DFT results

compound & symmetry & system & method & theoretical bandgap energy [eV] \\
\hline
monoclinic Hf$_2$AsO$_2$Br & No. 4 & - & PBEsol0 & 2.56 \\
orthorhombic Al$_3$As$_2$Sb(1 0 0) surface & No. 44 & 6.2 Å thick film & HSE06@PBE & 0.71 \\